Computed values

Formula	System	Theory	Remark	Stable charge across the gap of GaN [e]
an N dangling bond (backed by three Ga) with S in place of the N near the interface of HfO2 on GaN(0001)	1.2 Å into the GaN from interface 2, the N face, (000-1), of GaN against HfO2	r2SCAN	one site in one model; shallow levels aren't counted	0.00
Si DB (N_3 back-bonds) with added F near the Si₃N₄/GaN(11̄00) interface	z = 5.0 Å into amorphous Si₃N₄, with z = 0 at interface 2	HSE06	one site in one model; shallow levels aren't counted; a lower structure may be missing	0.00